{"compound": "CdCl2-type CoCl2", "system": "2D slab, thickness 1 layer", "method": "mTASK", "E_vac − E_VBM [eV]": 6.71}
{"compound": "In4Te2SeS", "space_group": "R3m", "system": "I substituting for Te (site 2 of 2), 1 in 8", "method": "r2SCAN+D4", "remark": "doubtful", "substitutional energy [eV]": 0.64}
{"compound": "Zn9Cu3Mg", "space_group": "P-1, #2", "system": "V_{Cu}^{0} (next to 10 Zn), 26-atom supercell, referenced to the pure elements", "method": "GAM", "remark": "doubtful: it includes the strain energy of another functional's geometry", "formation energy E_f [eV]": 0.76}
{"compound": "Fe4MnTi", "space_group": "F-43m, #216", "system": "V_{Fe}^{0}, 24-atom host supercell", "method": "PBEsol", "remark": "doubtful", "average DOS within approximately ±0.4 eV of the Fermi level [states/eV per atom]": 1.124, "spin polarization around the Fermi energy [%]": 13.87, "total magnetization of the cell [Bohr magnetons]": 34.97, "highest spin magnetic moment among all atomic sites [Bohr magnetons]": 3.309}
{"compound": "Al2GaIn3AsP5", "space_group": "Cm, #8", "method": "r²SCAN", "average electron effective mass [m_e]": 0.15}
{"compound": "Pd2LaMg", "space_group": "R-3m, #166", "method": "r²SCAN", "average DOS within approximately ±0.2 eV of the Fermi level [states/eV per atom]": 0.422, "⟨vF⟩ [10⁵ m/s]": 5.469}
{"compound": "Pt2AuZn6", "space_group": "C2/m", "system": "Ga substituting for Zn (next to 3 Au, 4 Pt and 5 Zn), 1 in 24", "method": "HSE06", "average DOS within approximately ±0.4 eV of the Fermi level [states/eV per atom]": 0.223}
{"compound": "(1 0 0)-oriented Pd7Sc3 surface", "space_group": "C2/m, #12", "system": "14.1 Å thick", "method": "PBEsol", "average DOS within approximately ±0.2 eV of the Fermi level [states/eV per atom]": 0.387}
{"compound": "SnMgAt4", "space_group": "C2/m, #12", "system": "2D slab, thickness 1 layer", "method": "rVV10", "formation energy [eV/atom]": -0.68}
{"compound": "(1 1 0)-oriented Al2Ni2PtRu surface", "space_group": "P4mm, #99", "system": "5.9 Å thick", "method": "LDA", "remark": "doubtful: it includes the strain energy of another functional's geometry", "γ_surf [J m-2]": 2.45}
{"compound": "Zn4Rh2GeSi", "space_group": "P-6m2, #187", "method": "r2SCAN+SOC", "average DOS within approximately ±0.2 eV of the Fermi level [states/eV per atom]": 0.180}
{"compound": "Hf2AsP", "space_group": "R3m", "method": "PBEsol", "elastic modulus C33 [GPa]": 245.4, "elastic modulus C44 [GPa]": 125.6, "isotropic Poisson ratio (VRH)": 0.255, "aggregate compressional wave velocity VP [km s⁻¹]": 4.966, "speed of sound (shear waves, polycrystal) [km s⁻¹]": 2.848, "Debye temperature derived from elastic moduli [K]": 357.4}
{"compound": "ZnCd2SeTe2", "space_group": "Cm, #8", "system": "P_{Se}, sublattice concentration 1/6", "method": "PET-MAD-S 1.6 (machine-learned potential)", "substitutional energy [eV]": 1.40}
{"compound": "Ni6GeTe2", "space_group": "I4mm", "system": "(100) surface, 5.5 Å film", "method": "optPBE-vdW", "work function Φ [eV]": 4.74}
{"compound": "CaMnF6", "space_group": "C2/m", "system": "(010) surface, 14.3 Å film", "method": "PBEsol", "E_vac − E_VBM [eV]": 7.15}
{"compound": "Cu4Sb4Se3STe4", "space_group": "Pm, #6", "method": "HSEsol", "calculated band gap Eg [eV]": 0.78}
{"compound": "CoRh", "system": "(110)-oriented film, ~9 Å slab cut parallel to {100} of the cubic parent structure, with Al occupying the outermost Co sites", "method": "HSE06", "average DOS within approximately ±0.2 eV of the Fermi level [states/eV per atom]": 0.406, "spin polarization around the Fermi energy [%]": -38.20, "highest spin magnetic moment among all atomic sites [Bohr magnetons]": 2.361}
{"compound": "(1 0 0)-oriented MoWVGe6 surface", "space_group": "Fmm2, #42", "system": "7.0 Å thick", "method": "MS0", "magnetization M [μB per atom]": 0.27}
{"compound": "TaWVC3", "space_group": "P3m1, #156", "system": "Ti_{V}, sublattice concentration 1/4", "method": "PET-OMat-S (machine-learned potential)", "substitutional energy [eV]": -1.20}
{"compound": "Rb4CsI5", "space_group": "R-3m, #166", "method": "LDA", "directional harmonic mean hole mass ⟨1/mh*⟩⁻¹ [m_e]": 1.137}
{"compound": "Ni5Si2", "space_group": "Cccm, #66", "system": "V_{Ni}^{0} (13-fold site), 28-atom supercell, Si-rich conditions", "method": "MACE-MPA-0 (machine-learned potential)", "formation energy E_f [eV]": 0.60}
{"compound": "Ta2CuO6", "space_group": "Immm, #71", "system": "W_{Ta}, sublattice concentration 1/8", "method": "r²SCAN", "substitutional energy [eV]": 2.42}
{"compound": "TaLi6KO6", "space_group": "R-3m, #166", "system": "V_{Ta}^{0}, 56-atom host supercell", "method": "PBEsol", "total magnetization of the cell [Bohr magnetons]": 5, "highest spin magnetic moment among all atomic sites [Bohr magnetons]": 0.602}
{"compound": "(1 0 0)-oriented Al5P2Sb3 surface", "space_group": "Imm2, #44", "system": "4.2 Å thick", "method": "sX-LDA", "E_vac − E_VBM [eV]": 5.90}